DFT results

When sulfur replacing tellurium (S_Te) (site 1 of 2) in Pb8Se5Te3 (C2/m, No. 12) (substituted fraction x = 1/9) is calculated with r²SCAN+rVV10, the substitutional energy is -0.32 eV.